Computed values

rev-vdW-DF2 gives a 5-atom Rh cluster on bare rutile TiO2(110) (unreacted with the surface) (remark: the same calculation in r2SCAN+rVV10 missed its lab check; depends on the slab's thickness) an energy of the heaped or upright form less the flat-lying form of -1.12 eV.
LAK on r2SCAN geometries predicts that an O atom (bonded to 2 Ga and 1 Zn at 1.84 to 1.98 Å) in amorphous multicomponent oxide with In, Ga and Zn cations in a mole ratio of 1:2:1 (defect-free, melt-quenched sample 2) (remark: such values missed their lab check; a learned potential made the glass) has a C_Q (e²qQ/h) of ¹⁷O of 4.79 MHz.